Simulation summary

At the r2SCAN+rVV10 level, a C atom (in C12H14O3Y; bonded to H, O, 2 C and Y) of the adsorbed product of the step O-Y(MeCp)2* + O3 → O-Y(MeCp)(MeCpO3)* (earlier: Y(MeCp)3 binds at O-H and loses MeCp as MeCpH) on (101)-oriented α-cristobalite SiO₂ with a single-silanol surface concentration of 4.9 × 10¹⁴ cm⁻² (0.61 nm⁻² coverage) (remark: the product may have lower forms) shows a bond length d(C-H) of 1.09 angstrom, a bond length d(C-O) of 1.45 angstrom, a shortest C-C bond distance of 1.51 angstrom, a longest C–C bond length of 1.57 angstrom, a bond length d(C-Y) of 3.03 angstrom and a perpendicular height above the outermost heavy atom of the adsorbate-free substrate of 1.2 angstrom.